First-principles data

| Formula | Space group | System | Theory | Volume [Å³ per atom] |
|---|---|---|---|---|
| BePr3PSe4 | P-43m | - | PET-OMat-S (machine-learned potential) | 28.1 |
| hexagonal Y4P2S3 | P-6m2 | - | LDA | 23.2 |
| Sr2ZrSnO6 | I4/m | - | optB88-vdW | 14.0 |
| monoclinic YInO2Se | P2/m | pressurized to 10 GPa | PBEsol | 16.6 |